Calculated properties

Crystal & Symmetry & System & Theory & Crystal density [g/cm^3] & Cohesive energy [eV per atom] & D(E_F) [per eV per atom] \\
\hline
Fe₂HfAl & Fm3̄m, #225 & NSP calculation & r2SCAN meta-GGA & 9.89 & 4.95 & 1.55 \\